Computed values

According to r2SCAN meta-GGA, YIr$_3$C (Pm$\bar{3}$m) has an average volume per atom of 15 Å³ per atom.
According to r2SCAN+rVV10, Li$_2$TiAgB$_4$ (P$\bar{6}$m2) has a mass per unit volume of 4.17 g/cm³, a cohesion energy of 5.10 eV atom⁻¹ and a D(E$_F$) of 0.165 per eV per atom.
At the r2SCAN meta-GGA level, Zr$_2$N (P4$_2$/mnm) shows an average volume per atom of 16 Å³ per atom.
According to r2SCAN meta-GGA, Li$_3$IrAl$_2$ (P$\bar{3}$m1) has a maximum zone-center phonon frequency without the nonanalytic correction of 494 cm^-1, a lowest optical phonon frequency of 68 cm^-1 and a root-mean-square vibrational frequency of 296 cm^-1.
When ZnO (P63mc) is measured, the band gap is 3.4 eV (298 K). At the DD-r2SCANH with spin-orbit coupling level, wurtzite zinc monoxide shows a calculated bandgap of 3.4 eV.
According to r2SCAN, of the electrons alone, at long wavelengths, barium zinc oxide (P3$_1$21) has a real part of the refractive index of 1.969 and a birefringence magnitude of 0.012.
At the r2SCAN meta-GGA level, K3PtH6 (I4/mmm) shows a net magnetic moment μ of 0.0 μ_B/atom.
According to HSE06 hybrid DFT, CaMnZnP$_2$ (P3m1) has a calculated bandgap of 1.3 eV.